NaSn3Se4 in I4/mmm
functional: r²SCAN+rVV10
incompressibility: 55 GPa

NaTaB4 in P6/mmm
functional: DFT-r2SCAN
incompressibility: 152 GPa

ScPdP in Pnma
functional: DFT-r2SCAN
incompressibility: 146 GPa

Na3BP2 in P2_1/c
functional: DFT-r2SCAN
incompressibility: 26 GPa

SmAgO2 in R-3m
functional: DFT-r2SCAN
incompressibility: 111 GPa

L13 Pt3Cu
functional: DFT-r2SCAN
incompressibility: 248 GPa

TmZnSn2 in P4/nmm
functional: DFT-r2SCAN
incompressibility: 70 GPa

spinel Lu2MgS4
functional: DFT-r2SCAN
incompressibility: 70 GPa

AlSb(BO3)2 in R-3
functional: DFT-r2SCAN
incompressibility: 175 GPa

TmMnGe in Pnma
functional: DFT-r2SCAN
incompressibility: 87 GPa

CuCd4Se5 in I-4
functional: DFT-r2SCAN
incompressibility: 54 GPa

Ba3Ta2O7 in I4/mmm
functional: DFT-r2SCAN
incompressibility: 147 GPa